First-principles data

At the LDA on r2SCAN+rVV10 geometries level, Ca substituting for Hf at the 180° domain wall on (010) in ferroelectric orthorhombic (Pca2_1) Hf$_{0.5}$Zr$_{0.5}$O$_{2}$ (Pbca-like wall with tetragonal mode reversed and polar layers in registry, layered cation order along c, q = -2, defect at (0, 0, 0) in the nonpolar parent cell, one defect per 53 Å² of wall, wall motion with O passing through the cation plane) (remark: not checked against measurements) shows a domain-wall motion barrier without the defect, for the same wall area of 0.766 eV.
According to LDA on r2SCAN+rVV10 geometries, V_O at the 180° domain wall parallel to (010) in the polar orthorhombic Pca2₁ phase of Hf$_{0.5}$Zr$_{0.5}$O$_{2}$ (with the tetragonal pattern reversed and the polar layers in register, which is locally Pbca, cations ordered in planes that alternate along c, at +1% biaxial strain across the polar axis, charge +2, defect at (0.25, 0.25, 0.25) of the non-polar parent's cell, 4-fold O site, one defect per 53 Å² of wall, wall moving with oxygen crossing the cation plane) (remark: not checked against measurements) has a domain-wall motion barrier without the defect, for the same wall area of 0.783 eV.
At the LDA on r2SCAN+rVV10 geometries level, W substituting for Hf at the 180° domain wall on (010) in ferroelectric orthorhombic (Pca2_1) Hf$_{0.5}$Zr$_{0.5}$O$_{2}$ (tetragonal pattern unchanged across the wall, polar layers unshifted, cations ordered in alternating planes ⊥ c, charge q = +2, defect position (0, 0, 0) in nonpolar parent-cell coordinates, wall area 53 Å²/defect, non-crossing wall motion (each O stays in its own cation tetrahedron)) (remark: not checked against measurements) shows a domain-wall motion barrier without the defect, for the same wall area of 0.080 eV.
At the LDA on r2SCAN+rVV10 geometries level, the F_O defect at the (11$\bar{2}$0) 180° domain wall in R3c LiNbO$_{3}$ (Y wall, defect charge +1 e, site (0.625, 0.875, 0.25) of the paraelectric rhombohedral parent cell, A$_{wall}$ = 82 Å² per defect) (remark: not checked against measurements) shows a domain-wall motion barrier without the defect, for the same wall area of 0.141 eV.
According to r2SCAN on r2SCAN+rVV10 geometries, a proton bound to O at the 180° domain wall on (100) in polar orthorhombic (Pca21) ZrO2 (with the tetragonal pattern reversed and the polar layers in register, charge +1, defect at (0.25, 0.25, 0.25) of the non-polar parent's cell, 4-fold O site, one defect per 51 Å² of wall, wall moving with oxygen crossing the cation plane) (remark: not checked against measurements) has a domain-wall motion barrier without the defect, for the same wall area of 0.071 eV.
At the r2SCAN on r2SCAN+rVV10 geometries level, Ta_Ga at the 180° domain wall parallel to (10$\bar{1}$0) in hexagonal wurtzite GaN (IDB* boundary (zigzag), defect carrying charge +2, sheet density of one defect per 99 Å², wall translated with a flat profile) (remark: not checked against measurements) shows a domain-wall motion barrier without the defect, for the same wall area of 3.418 eV.
According to PBEsol on r2SCAN+rVV10 geometries, a N-site vacancy defect within a 180° ferroelectric domain wall lying in the (10$\bar{1}$0) plane of wurtzite AlN (IDB* boundary (zigzag), defect carrying charge +3, sheet density of one defect per 93 Å², wall translated with a flat profile) (remark: not checked against measurements) has a domain-wall motion barrier without the defect, for the same wall area of 2.868 eV.
At the PBEsol on r2SCAN+rVV10 geometries level, La in place of Ba at the 180° domain wall on (100) in tetragonal BaTiO3 (with a and b clamped to SrTiO3, charge +1, defect at (0, 0, 0) of the non-polar parent's cell, one defect per 65 Å² of wall, wall moving held flat) (remark: not checked against measurements) shows a domain-wall motion barrier without the defect, for the same wall area of 0.307 eV.
At the PBEsol on r2SCAN+rVV10 geometries level, Sr_Al at the 180° domain wall parallel to (10$\bar{1}$0) in hexagonal wurtzite AlN (IDB* boundary (zigzag), defect carrying charge -1, sheet density of one defect per 93 Å², wall translated with a flat profile) (remark: not checked against measurements) shows a domain-wall motion barrier without the defect, for the same wall area of 2.868 eV.
At the r2SCAN+rVV10 level, an Sc_Al–V_N pair at the 180° domain wall lying in the (21$\bar{3}$0) plane of wurtzite AlN (kinked IDB*, kink spacing 2½ cells, migrating by kink motion, charge state +1, defect at fractional coordinates (0.333, 0.667, 0) and (0.333, 0.667, 0.5) of the nonpolar parent cell, one defect per 82 Å² of wall) (remark: not checked against measurements) shows a domain-wall motion barrier without the defect, for the same wall area of 1.025 eV.
At the r2SCAN+rVV10 level, V_O at the 180° domain wall parallel to (100) in the polar orthorhombic Pca2₁ phase of HfO$_{2}$ (with the tetragonal pattern reversed and the polar layers in register, charge +1, defect at (0.25, 0.75, 0.25) of the non-polar parent's cell, 3-fold O site, one defect per 51 Å² of wall, wall moving with oxygen crossing the cation plane) (remark: not checked against measurements) shows a domain-wall motion barrier without the defect, for the same wall area of 0.097 eV.
At the HSE06 on r2SCAN+rVV10 geometries level, Y substituting for Hf at the 180° domain wall on (010) in ferroelectric orthorhombic (Pca2_1) Hf$_{0.5}$Zr$_{0.5}$O$_{2}$ (Pbca-like wall with tetragonal mode reversed and polar layers in registry, layered cation order along c, q = -1, defect at (0, 0, 0) in the nonpolar parent cell, one defect per 53 Å² of wall, wall motion with O passing through the cation plane) (remark: not checked against measurements) shows a domain-wall motion barrier without the defect, for the same wall area of 0.849 eV.
According to r2SCAN on r2SCAN+rVV10 geometries, Al substituting for Zr paired with an O vacancy at the 180° domain wall on (100) in polar orthorhombic (Pca2₁) ZrO$_{2}$ (with the tetragonal pattern reversed and the polar layers in register, charge +1, defect at (0, 0, 0) and (0.25, -0.25, 0.25) of the non-polar parent's cell, 3-fold O site, one defect per 51 Å² of wall, wall moving with oxygen crossing the cation plane) (remark: not checked against measurements) has a domain-wall motion barrier without the defect, for the same wall area of 0.071 eV.
At the PBEsol on r2SCAN+rVV10 geometries level, Ti_Ga at the 180° domain wall parallel to (10$\bar{1}$0) in hexagonal wurtzite GaN (IDB* boundary (zigzag), defect carrying charge +1, sheet density of one defect per 99 Å², wall translated with a flat profile) (remark: not checked against measurements) shows a domain-wall motion barrier without the defect, for the same wall area of 3.305 eV.
According to r2SCAN+rVV10, Si substituting for Hf at the 180° domain wall on (010) in ferroelectric orthorhombic (Pca2_1) Hf$_{0.5}$Zr$_{0.5}$O$_{2}$ (with the tetragonal pattern kept and the polar layers in register, cations ordered in planes that alternate along c, at +1% biaxial strain across the polar axis, charge 0, defect at (0, 0, 0) of the non-polar parent's cell, one defect per 53 Å² of wall, wall moving with oxygen staying in its cation tetrahedron) (remark: not checked against measurements) has a domain-wall motion barrier without the defect, for the same wall area of 0.187 eV.
At the LDA on r2SCAN+rVV10 geometries level, H⁺ bound to O at the 180° (010) domain wall in orthorhombic Pca2_1 HfO$_{2}$ (locally Pbca wall with tetragonal-mode reversal but no polar-layer shift, moving with O going through the metal plane, one q = +1 defect per 53 Å² of wall, located at (0.25, 0.75, 0.25) in the non-polar parent cell, 3-fold O site) (remark: not checked against measurements) shows a domain-wall motion barrier without the defect, for the same wall area of 0.840 eV.